[rev-vdW-DF2 on r²SCAN+rVV10 geometries] CaMgSi2O6 in the amorphous state, reaction Ca-O + HF → Ca-F + H-O of one molecule with one Ca-O bond, minimum from a search over such bonds (remark: the same calculation in r2SCAN+rVV10 missed its lab check on reaction energies; a learned potential made the glass; the search is unsure in glasses with a metal): reaction energy ΔE referenced to the isolated molecule and the bare glass, negative if favorable = -1.57 eV
[rev-vdW-DF2//r²SCAN+rVV10] HfF4(100), ligand transfer F* + SiBr4 → Br* + SiFBr3, which hands Br to a top Hf atom (originally bonded to 6 F), 1.52 nm^2 surface supercell (remark: not checked against measurements; the product has a lower form): ΔE_rxn (separated reactants → separated products) = 0.18 eV, product desorption energy = 0.59 eV
[rev-vdW-DF2] *CH3C(CH2)CH3 → *CH3C(CH)CH3 + *H on Mo5Si3(110) (Si-terminated) (remark: not checked against measurements): ΔE_rxn (species adsorbed separately) = 0.17 eV
[r²SCAN+rVV10//rev-vdW-DF2] the reaction Ni(tmeda)(CH3)Cl* → Ni(tmeda)Cl* + CH3* on Al-terminated NiAl(100), tmeda: tetramethylethylenediamine (remark: this method puts whole depositions too far uphill; a bond is so stretched that an adsorbate may be little more than its pieces): ΔE_rxn (species adsorbed separately) = -1.38 eV
[r²SCAN+rVV10//rev-vdW-DF2] the reaction HCl* → Cl* + H* on Si-terminated CoSi2(111) precovered with 5.4 N per nm², 1.12 nm² cell (remark: not checked against measurements; the surface itself rearranges; the layer rearranges into a lower form than its reference; an adsorbed state may be short-lived; only a state on top of the layer, and a chemisorbed one may have been missed; may include a further rebuilding of the surface; the layer is metastable): ΔE_rxn (species adsorbed separately) = -1.23 eV
[optB88-vdW//rev-vdW-DF2] reaction Ta((CH3)3CN)(N(CH3)2)2N* + H* → Ta((CH3)3CN)(N(CH3)2)N* + HN(CH3)2* on N-terminated ε-TaN(10-11) (remark: this method puts whole depositions too far uphill): ΔE_rxn (species adsorbed separately) = 0.07 eV
[rev-vdW-DF2//r²SCAN+rVV10] pristine InP(110) surface, etch step *PH2 + *PH → *P + PH3(g) (PH3 forming from PH2 and a neighbouring PH; once the site has reacted with 3 HBr), 1.47 nm^2 surface supercell (remark: not checked against measurements; other bonds change too; the initial surface may have a lower form; the reference surface relaxed to a lower form): ΔE_rxn including desorption of the products = 1.51 eV, reaction energy (to separated products), optimal site found = 0.88 eV
[RPBE//rev-vdW-DF2] BH3* + I* → BH2* + HI* over Mo(321) at an I precoverage of 6.3 per nm², cell cross-section 1.11 nm^2 (remark: not checked against measurements; an adsorbed state may be short-lived): ΔE_rxn (species adsorbed separately) = 1.37 eV
[HSE06-D3(BJ)//r²SCAN+rVV10] fivefold-coordinated site on GaF3(01-12), ligand transfer F* + HI → I* + HF, which hands I to a top Ga atom (originally bonded to 5 F), 2.01 nm^2 surface supercell (remark: not checked against measurements; the product has a lower form): ΔE_rxn (separated reactants → separated products) = 0.43 eV, product desorption energy = 0.59 eV
[RPBE//rev-vdW-DF2] CCCC* dissociation into CCC* and C* on the Al/Co-terminated CoAl(110) surface (remark: not checked against measurements; the program warned about an electronic state): ΔE_rxn (species adsorbed separately) = 0.09 eV
[optB88-vdW//rev-vdW-DF2] decomposition of SiH2I* to SiH2* and I* on the Sc/Si-terminated (010) surface of ScSi indexed with c < a < b (remark: not checked against measurements; a bond is so stretched that an adsorbate may be little more than its pieces): ΔE_rxn (species adsorbed separately) = -0.74 eV
[r²SCAN on r²SCAN+rVV10 geometries] LaAlO3 in the amorphous state, reaction Al-O + H2O → Al-OH + H-O of one molecule with one Al-O bond, averaged over 3 representative bonds (remark: the same calculation in r2SCAN+rVV10 missed its lab check on reaction energies; a learned potential made the glass; the search is unsure in glasses with a metal; many such bonds gave no path; at some sites the attacked bond doesn't fully break): reaction energy ΔE referenced to the isolated molecule and the bare glass, negative if favorable = 0.59 eV
[r²SCAN+rVV10//rev-vdW-DF2] the reaction Ir(Cp)* + H* → Ir* + CpH* on Ir(100) (remark: this method puts whole depositions too far uphill): ΔE_rxn (species adsorbed separately) = 0.71 eV
[RPBE//r²SCAN+rVV10] clean InP(110) surface, reaction Te (adatom) + P (top layer) → Te (top layer) + P (adatom) (an adatom's exchange into the top layer), periodic surface cell, 1.47 nm² (remark: not checked against measurements): energy change of the reaction = 0.23 eV
[r²SCAN+rVV10//rev-vdW-DF2] adsorbed CH3CH(CH3)NC(CH2)NC(CH2)CH3 → adsorbed CH3C(CH2)NC(CH2)NC(CH3)CH3 + adsorbed H on η2-CuAl(001) with Al/Cu termination, lattice axes labelled so that b < c < a (remark: not checked against measurements): ΔE_rxn (species adsorbed separately) = 0.66 eV
[RPBE//r²SCAN+rVV10] (0001) surface of β-Si3N4 terminated by NH2 (6.0 nm⁻²) and NH (6.0 nm⁻²), etch step (*N)2(*NH)Si(SH) + HCl(g) → (*N)2(*NH)SiCl + H2S(g) (HCl replacing SH), supercell cross-section 1.50 nm² (remark: not checked against measurements): ΔE (separated reactants → separated products) = -0.42 eV, ΔE (separated reactants → adsorbed products) = -0.40 eV, desorption energy of the gas-phase product = -0.02 eV
[optB88-vdW//rev-vdW-DF2] reaction ZrBr4* + AlI3* → AlBrI3* + ZrBr3* on Al-terminated D023-ZrAl3(110) (remark: this method puts whole depositions too far uphill): ΔE_rxn (species adsorbed separately) = 1.40 eV
[r²SCAN+rVV10] α-cristobalite SiO2(101) with 4.9 single silanols per nm², reaction O-Zr(NMe2)3* + O → O-Zr(NMe2)2(NMeCH2)* + OH (hydrogen abstraction by a radical; following O-H* + Zr(NMe2)4 → O-Zr(NMe2)3* + HNMe2; the grafted Zr is bonded to one O and one OH of the surface), 1.63 nm² cell (remark: not checked against measurements; the starting surface has a lower form): overall reaction energy at the best site found, separated reactants to separated products = -0.84 eV
[r²SCAN+rVV10//rev-vdW-DF2] the reaction HI* → H* + I* on Ru(0001) precovered with 1.9 (Cp) per nm², 1.59 nm² cell (remark: not checked against measurements): ΔE_rxn (species adsorbed separately) = -2.50 eV
[optB88-vdW//rev-vdW-DF2] elementary step Al(CH2CHCH2)(CH3)* + * → Al(CH3)* + CH2CHCH2* on Al-terminated Ni2Al3(10-11) (remark: this method puts whole depositions too far uphill): ΔE_rxn (species adsorbed separately) = -0.71 eV
[rev-vdW-DF2 on r²SCAN+rVV10 geometries] HfSiO4 in the amorphous state, reaction Hf-O + H2S → Hf-SH + H-O of one molecule with one Hf-O bond, at one 2 Å bond selected for a low transition-state energy, attacked Hf coordinated by 6 O, leaving O by 1 Si and 1 Hf, Hf–O–Si angle 164° (remark: the same calculation in r2SCAN+rVV10 missed its lab check on reaction energies; a learned potential made the glass; other bonds change too; the search is unsure in glasses with a metal; the attacked bond doesn't fully break): reaction energy ΔE referenced to the isolated molecule and the bare glass, negative if favorable = -0.39 eV
[RPBE//rev-vdW-DF2] the reaction CH2C* → CHC* + H* on Al-terminated Al3Ti(110) precovered with 10.7 C per nm², 1.4 nm² cell (remark: not checked against measurements; the surface itself rearranges; the layer rearranges into a lower form than its reference; the layer rearranges into a higher form than its reference, and a lower one may exist; the layer has a lower arrangement that the search missed; may include a further rebuilding of the surface): ΔE_rxn (species adsorbed separately) = -0.36 eV
[r²SCAN on r²SCAN+rVV10 geometries] amorphous TeO2, reaction Te-O + H2O → Te-OH + H-O of one molecule with one Te-O bond, at one 2.13 Å bond picked as typical, with the attacked Te bonded to 4 O, and the leaving O to 2 Te at an angle of 132° to the bond (remark: the same calculation in r2SCAN+rVV10 missed its lab check on reaction energies; a learned potential made the glass; other bonds change too): reaction energy ΔE referenced to the isolated molecule and the bare glass, negative if favorable = 0.14 eV
[PBE0-D3(BJ) on r²SCAN+rVV10 geometries] HfAl2O5 in the amorphous state, reaction Hf-O + HCl → Hf-Cl + H-O of one molecule with one Hf-O bond, for cleavage of one typical Hf–O bond of length 2.27 Å, Hf center bound to 7 O, departing O bound to 3 Al and 1 Hf, angles at O of 79°, 100° and 125° to the bond (remark: the same calculation in r2SCAN+rVV10 missed its lab check on reaction energies; a learned potential made the glass; other bonds change too; the search is unsure in glasses with a metal; the molecule falls apart with no barrier): reaction energy ΔE referenced to the isolated molecule and the bare glass, negative if favorable = 1.13 eV